{"compound": "Y2GeSiO7", "space_group": "C2/m, monoclinic", "system": "-1% uniaxial strain along [100]", "method": "HSE06@PBE", "calculated band gap [eV]": 6.30}
{"compound": "YCo3B2", "space_group": "P6/mmm", "method": "WC", "density of states within about 0.2 eV of the Fermi level [states/eV per atom]": 0.576}
{"compound": "TaScB2", "space_group": "Pmn21, orthorhombic", "system": "-1.5% uniaxial strain along [010]", "method": "GGA-PBEsol", "density of states within about 0.2 eV of the Fermi level [states/eV per atom]": 0.514, "energy relative to the unstrained cell [meV/atom]": 3.011, "uniaxial stress, positive in tension [GPa]": -5.364}
{"compound": "Ta3HfC2O2", "space_group": "P3m1, trigonal", "method": "MACE-MPA-0 (machine-learned potential)", "volume [Å³/atom]": 11.6}
{"compound": "NiPtTi2Si4", "space_group": "Pm, monoclinic", "method": "PET-OMat-S (machine-learned potential)", "lowest optical phonon at the zone centre (negative if imaginary) [cm⁻¹]": 114.4}
{"compound": "trigonal Te", "system": "+2% biaxial strain in the (0001) plane", "method": "PBE+D3+SOC", "lowest optical phonon at the zone centre (negative if imaginary) [cm⁻¹]": 73.31}
{"compound": "Ge2Si", "space_group": "P3m1, trigonal", "method": "GGA-PBEsol", "volume [Å³/atom]": 21.9}
{"compound": "ZrPbO3", "space_group": "I4/m, tetragonal", "system": "on the lattice of PbTiO3", "method": "GGA-PBE", "calculated smallest direct gap [eV]": 2.001}
{"compound": "AlAs", "system": "+0.5% biaxial strain in the (001) plane", "method": "WC", "calculated smallest direct gap [eV]": 1.794, "lab value": "unstrained AlAs (cubic, F-43m): smallest direct gap = 2.95 eV"}
{"compound": "B27 TiSi", "method": "PET-OMat-S (machine-learned potential)", "volume [Å³/atom]": 14.9}
{"compound": "SnCdTl2Te4", "space_group": "I-42m, tetragonal", "method": "GGA-PBE", "calculated smallest direct gap [eV]": 0.583}
{"compound": "Al3P2As", "space_group": "P3m1, trigonal", "method": "PBE0", "calculated band gap [eV]": 2.72}
{"compound": "Ga6Te3SeS2", "system": "2D sheet", "method": "GGA-PBE", "mean distance to the nearest neighbour [Å]": 2.488, "height between the outermost atoms [Å]": 5.292, "lattice constant a [Å]": 3.926, "lattice constant b [Å]": 20.24, "mean distance from the Ga site to its 4 nearest neighbours [Å]": 2.537}
{"compound": "Ge3Si3N8", "space_group": "P-6, hexagonal", "system": "at 10 GPa", "method": "GGA-PBE", "volume [Å³/atom]": 11.2}
{"compound": "CuTi", "space_group": "R-3m, rhombohedral", "method": "GGA-PBEsol", "lattice constant a [Å]": 2.655, "lattice constant c [Å]": 13.58, "density [g/cm³]": 6.694, "mean distance to the nearest neighbour [Å]": 2.655, "lab value": "CuTi (amorphous): density = 6.25 g/cm³"}
{"compound": "AlSc3N4", "space_group": "P4/mmm, tetragonal", "method": "PBE+D3(BJ)-ATM", "volume [Å³/atom]": 10.6}